DFT results

| crystal | method | remark | result |
|---|---|---|---|
| titanium adatom on tungsten (211) | DFT (PBEsol) | the same calculation in r2SCAN+rVV10 missed its lab check on barriers | lowest-barrier direction's hop activation energy 0.545 eV; adatom migration barrier for hopping in the second most favourable direction 2.558 eV; energy barrier for the exchange mechanism with a surface atom 2.108 eV |
| gold adatom on zinc (0001) | r²SCAN+rVV10 | this method missed its lab check on barriers | lowest-barrier direction's hop activation energy 0.118 eV; energy barrier for the exchange mechanism with a surface atom 0.696 eV |
| isolated Pt adatom on single-layer MoTe2 | HSE06//r²SCAN+rVV10 | the same calculation in r2SCAN+rVV10 missed its lab check on barriers | lowest-barrier direction's hop activation energy 0.661 eV |
| isolated Ni adatom on the clean p(2×2) buckled-dimer Si(100) surface | HSE06//r²SCAN+rVV10 | the same calculation in r2SCAN+rVV10 missed its lab check on barriers; the adatom is metastable, as it's lower once it enters or rearranges the surface; it may sink or react before it hops; it lies within the top layers, so is no ordinary adatom | lowest-barrier direction's hop activation energy 0.464 eV |
| single iridium adatom supported on monolayer PtSe2 in the 1T phase | r²SCAN+rVV10 | this method missed its lab check on barriers; the adatom is metastable, as it's lower once it enters or rearranges the surface; it may sink or react before it hops | lowest-barrier direction's hop activation energy 1.221 eV |
| bismuth adatom on aluminum (110) | DFT (PBEsol) | the same calculation in r2SCAN+rVV10 missed its lab check on barriers | lowest-barrier direction's hop activation energy 0.622 eV; adatom migration barrier for hopping in the second most favourable direction 0.781 eV; energy barrier for the exchange mechanism with a surface atom 0.676 eV |
| a single Pd adatom on monolayer MoSe2 | DFT (PBEsol) | the same calculation in r2SCAN+rVV10 missed its lab check on barriers | lowest-barrier direction's hop activation energy 0.489 eV |
| Cr adatom on bare InAs(110) | rev-vdW-DF2 | the same calculation in r2SCAN+rVV10 missed its lab check on barriers; the adatom is metastable, as it's lower once it enters or rearranges the surface; it may sink or react before it hops; it lies within the top layers, so is no ordinary adatom | lowest-barrier direction's hop activation energy 0.436 eV |
| Ga adatom/4H-SiC(0001):H (one H on each outermost Si) | r²SCAN+rVV10 | this method missed its lab check on barriers; may depend on the cell and k-mesh | lowest-barrier direction's hop activation energy 0.033 eV |
| a single Sb adatom on monolayer 1T-SnS2 | rev-vdW-DF2 | the same calculation in r2SCAN+rVV10 missed its lab check on barriers | lowest-barrier direction's hop activation energy 0.200 eV |
| a single W adatom on bare TiN(111), ending in Ti | rev-vdW-DF2 | the same calculation in r2SCAN+rVV10 missed its lab check on barriers; the program warned about an electronic state | lowest-barrier direction's hop activation energy 0.233 eV |
| isolated H adatom on clean m-ZrO2(-111) | DFT (PBEsol) | the same calculation in r2SCAN+rVV10 missed its lab check on barriers; it may desorb before it hops | lowest-barrier direction's hop activation energy 1.491 eV |
| isolated W adatom on Mo(110) whose top layer contains Ir at a fraction of 1/4 | RPBE | not checked against measurements; the added element's arrangement is assumed | lowest-barrier direction's hop activation energy 1.266 eV; energy barrier for the exchange mechanism with a surface atom 1.536 eV |
| Au adatom on bare InP(110) | rev-vdW-DF2 | the same calculation in r2SCAN+rVV10 missed its lab check on barriers | lowest-barrier direction's hop activation energy 0.118 eV; adatom migration barrier for hopping in the second most favourable direction 0.870 eV |
| a single Cl adatom on bare wurtzite ZnO(10-10) | HSE06//r²SCAN+rVV10 | the same calculation in r2SCAN+rVV10 missed its lab check on barriers; the program warned about an electronic state | lowest-barrier direction's hop activation energy 0.258 eV; adatom migration barrier for hopping in the second most favourable direction 0.349 eV |
| manganese adatom on palladium (100) | DFT (PBEsol) | the same calculation in r2SCAN+rVV10 missed its lab check on barriers | lowest-barrier direction's hop activation energy 0.845 eV; energy barrier for the exchange mechanism with a surface atom 0.805 eV |
| single Mn atom adsorbed on Cu(100) at a biaxial strain of −1.5% | r²SCAN+rVV10 | not checked against measurements | lowest-barrier direction's hop activation energy 0.400 eV |
| isolated Mo adatom on Ru(0001) whose top layer contains Mg at a fraction of 1/4 | r²SCAN+rVV10 | not checked against measurements; the program warned about an electronic state; the slab's magnetism may be an artefact; the added element's arrangement is assumed | lowest-barrier direction's hop activation energy 2.422 eV |
| single Ni adatom on 1.5% biaxially tensile-strained Au(111) | RPBE | not checked against measurements | lowest-barrier direction's hop activation energy 0.119 eV; energy barrier for the exchange mechanism with a surface atom 0.420 eV |
| isolated B adatom on single-layer hexagonal BN | rev-vdW-DF2 | the same calculation in r2SCAN+rVV10 missed its lab check on barriers | lowest-barrier direction's hop activation energy 0.241 eV |
| aluminum adatom on niobium (100) | DFT (PBEsol) | the same calculation in r2SCAN+rVV10 missed its lab check on barriers | lowest-barrier direction's hop activation energy 1.149 eV; energy barrier for the exchange mechanism with a surface atom 1.292 eV |
| a single Ni adatom on monolayer WS2 under 3% of biaxial tension | rev-vdW-DF2 | the same calculation in r2SCAN+rVV10 missed its lab check on barriers | lowest-barrier direction's hop activation energy 0.803 eV |
| sulfur adatom on hafnium (0001) | DFT (PBEsol) | the same calculation in r2SCAN+rVV10 missed its lab check on barriers | lowest-barrier direction's hop activation energy 0.213 eV |
| In adatom on bare TiC(100) | rev-vdW-DF2 | the same calculation in r2SCAN+rVV10 missed its lab check on barriers | lowest-barrier direction's hop activation energy 0.139 eV |